Calculated properties

crystal	symmetry	case	functional	γ_surf [J/m^2]
GaSe2Y3	No. 71	(010) surface plane, 8.6 Å thick film	MACE-MPA-0 (machine-learned potential)	0.71